A 2D sheet of Ge<sub>2</sub>S<sub>5</sub>Se<sub>3</sub>Sn<sub>2</sub> was studied in WC (remark: doubtful: it includes the strain energy of another functional's geometry), where its mixing enthalpy ΔH<sub>mix</sub> with respect to Sn<sub>4</sub>S<sub>5</sub>Se<sub>3</sub> and Ge<sub>4</sub>S<sub>5</sub>Se<sub>3</sub> in the same 2D structure equals 18.52 meV atom⁻¹.